rev-vdW-DF2 run on La2NiSiO6 [P4/mmm], at 6 GPa finished: total magnetic moment per atom = 0.05 Bohr magnetons per atom